Computed values

- AsGaIn≡As• centre near the interface of Al$_2$O$_3$ on As-terminated In$_{0.5}$Ga$_{0.5}$As(001), 1.4 Å into the In0.5Ga0.5As from interface 2, the lower As-terminated (001) face of In0.5Ga0.5As against Al2O3, total charge 0, reaction: among the atoms of As• + HF, a step that breaks As-H and forms As-H: HSE06 (remark: one path at one site in one model; a more direct path may be much lower; the dangling bond's spin starts on another atom; more than one step, with one saddle converged; not checked against measurements) energy of the transition state with respect to the neutral dangling bond plus free HF 0.85 eV
- a Ga dangling bond (backed by three N) near the interface of SiO2 on the polar faces of GaN, 0.7 Å into the GaN from interface 1, the Ga face, (0001), of GaN against SiO2, total charge 0, reaction: among the atoms of Ga• + HF, a step that breaks Ga-O, Ga-F, Ga-O and O-H and forms Ga-F and H-H: HISS (remark: one path at one site in one model; a more direct path may be much lower; an end point may not be fully relaxed; may include a change elsewhere in the stack; more than one step, with one saddle converged; not checked against measurements) energy of the transition state with respect to the neutral dangling bond plus free HF 0.18 eV